Computed values

When the F_O–Al_Si center in α-quartz silicon dioxide [P3₂21] (charge -1, spin 1/2, about C1 symmetry, nucleus: O with 2 Si at 1.60 to 1.65 Å, 1.65 Å from the atom with the most spin) is calculated with HSE06 hybrid DFT (remark: this charge is never the stable one), the isotropic ¹⁷O hyperfine coupling a is -59.7 MHz, the axial ¹⁷O hyperfine coupling b (A∥ = a + 2b) is -3.45 MHz, the quadrupole coupling eQVzz/h of ¹⁷O is -5.75 MHz, the field-gradient asymmetry η is 0.22, the net spin on the atom (in its Voronoi cell) is 0.027 electrons and the net s spin on the atom (in its PAW sphere) is 0.006 electrons.